[WC] IrMoScTa (space group F-43m): E_form = -0.45 eV per atom
[rev-vdW-DF2] C7Si9 (space group P3m1): E_form = 0.47 eV per atom
[BEEF-vdW] Au3CuGe8Hf4 (space group I-42m) (remark: doubtful: it includes the strain energy of another functional's geometry): E_form = -0.28 eV per atom
[PET-MAD-S 1.6 (machine-learned potential)] Ag3Ta (space group P4/nmm): E_form = 0.08 eV per atom
[SCAN+rVV10] plutonium trichloride (space group P6_3/m) (remark: doubtful: it includes the strain energy of another functional's geometry): E_form = -2.35 eV per atom [experimental value: formation enthalpy = -230 kcal/mol (298 K)]
[LDA] HfSe2Te2V (space group Cm) (remark: doubtful: it includes the strain energy of another functional's geometry): E_form = -0.74 eV per atom
[GAM] CdHg3In4La4Mg4 (space group P-43m): E_form = -0.24 eV per atom
[r2SCAN] Ni3Y2 (space group Cmce): E_form = -0.38 eV per atom
[PET-OMat-S (machine-learned potential)] AsCu5Ti (space group P4/mmm): E_form = 0.11 eV per atom
[r2SCAN] defect chalcopyrite mercury indium selenide: E_form = -0.59 eV per atom
[AM05] Cu2Lu2PbS6Sr (space group Amm2): E_form = -1.47 eV per atom
[optB88-vdW] SnMo3Se3Te5 (space group P3m1) (remark: doubtful: it includes the strain energy of another functional's geometry): E_form = -0.24 eV per atom
[PBEsol] AsBa2BiLi2 (space group P-6m2): E_form = -0.92 eV per atom
[r2SCAN] Hf4MnPd3 (space group P4/mmm): E_form = -0.49 eV per atom
[PBEsol] CsGeSb (space group P63mc): E_form = -0.25 eV per atom
[PBEsol] As2CuO6 (space group P-1): E_form = -1.01 eV per atom
[PBEsol] Fe5Co3PtNi (space group P4mm): E_form = -0.02 eV per atom
[PBEsol] YGe3 (space group I4/mmm): E_form = -0.48 eV per atom
[MS-PBEl] Pd3Pt3Si8 (space group P2/m) (remark: doubtful: it includes the strain energy of another functional's geometry): E_form = -0.40 eV per atom
[PBEsol] UCu2Si2 (space group I4/mmm): E_form = -0.30 eV per atom
[RPA@r²SCAN] epsilon-titanium monoxide: E_form = -2.71 eV per atom [experimental value: TiO (β): formation enthalpy = -538.5 kJ/mol (298 K)]
[r2SCAN] Y2VNiO6 (space group R-3) (remark: doubtful): E_form = -2.98 eV per atom
[MACE-MPA-0+D3(BJ) (machine-learned potential)] In2Se5 (space group Cc): E_form = -0.37 eV per atom
[HSE06] Ge7Si (space group P-4m2) (remark: doubtful: it includes the strain energy of another functional's geometry): E_form = 0.01 eV per atom